Simulation summary

- monoclinic SnSe3 [P2_1/m], (1 0 0) face: r2SCAN+rVV10 surface energy 0.28 J/m²
- rhombohedral CaLu16O24 [R3], without spin polarization: r2SCAN theoretical least direct gap 1.22 eV